Simulation summary

1. amorphous lanthanum zirconium oxynitride (Zr/(La+Zr) = 0.43, N/(N+O) = 0.4): r2SCAN+rVV10 (remark: a learned potential made the glass) gravimetric density 5.918 g/cc, Young's modulus (Y) 83.855 GPa, cation coordination number (mean) 5.893, average nearest-neighbor bond length 2.357 Å, formation energy per atom (E_form) -2.808 eV per atom
2. amorphous Co75Ti14B11: r2SCAN (remark: a learned potential made the glass) specific mass 7.88 g/cc
3. amorphous Al65Ti19Hf16 oxide: r2SCAN+rVV10 (remark: a learned potential made the glass) specific mass 4.67 g/cc
4. amorphous B0.4Si0.37Al0.23O1.69: r2SCAN+rVV10 (remark: a learned potential made the glass) gravimetric density 2.228 g/cc, Young's modulus (Y) 56.027 GPa, cation coordination number (mean) 3.640, average nearest-neighbor bond length 1.573 Å, formation energy per atom (E_form) -2.824 eV per atom
5. 30.9Al2O3·56.1SiO2·12.9Y2O3 glass: a learned potential specific mass 3.075 g/cc, atomic density 75.993 atoms/nm³, mean coordination number (CN) of cations 4.610
6. amorphous silicon zirconium oxynitride (Zr/(Si+Zr) = 0.07, N/(N+O) = 0.87): r2SCAN+rVV10 (remark: a learned potential made the glass) specific mass 3.18 g/cc
7. amorphous Ge0.2Sb0.26Se0.54: r2SCAN+rVV10 (remark: a learned potential made the glass) specific mass 4.99 g/cc
8. amorphous silicon yttrium scandium oxynitride (Y/(Si+Y+Sc) = 0.37, Sc/(Si+Y+Sc) = 0.1, N/(N+O) = 0.15): a learned potential specific mass 3.727 g/cc, atomic density 75.955 atoms/nm³, mean coordination number (CN) of cations 5.156
9. amorphous Ge46As11Se31S12: r2SCAN+rVV10 (remark: a learned potential made the glass) specific mass 4.53 g/cc
10. amorphous Al0.77Y0.12K0.11O1.39: r2SCAN+rVV10 (remark: a learned potential made the glass) specific mass 3.18 g/cc
11. amorphous Ge0.25Si0.32Se0.43: r2SCAN+rVV10 (remark: a learned potential made the glass) gravimetric density 3.900 g/cc, Young's modulus (Y) 39.472 GPa, mean number of nearest neighbours 3.137, average nearest-neighbor bond length 2.383 Å, formation energy per atom (E_form) -0.144 eV per atom
12. amorphous In0.86Zn0.08Al0.06O1.46: r2SCAN+rVV10 (remark: a learned potential made the glass) gravimetric density 6.681 g/cc, Young's modulus (Y) 113.062 GPa, cation coordination number (mean) 5.518, average nearest-neighbor bond length 2.135 Å, formation energy per atom (E_form) -1.854 eV per atom